With AM05, we obtain for MgCd4Se3Te2 [R3m] a hole mass (harmonic mean over directions) of 0.227 m_e.

With MACE-MPA-0 (machine-learned potential), we obtain for Mn3CoSn8 [P422] a volume of 20.0 Å³/atom.